Calculated properties

rutile TiO<sub>2</sub>, molybdenum replacing titanium, charge +1, spin 1/2, about Cs symmetry, nucleus: Mo with 6 O at 1.79 to 2.09 Å, part of the defect and with the most spin | DFT-HSE06 (remark: not checked against measurements; its structure isn't quite that of the measured centre) | molybdenum-95 NQCC: -5.74 MHz | nuclear quadrupole coupling asymmetry η: 0.42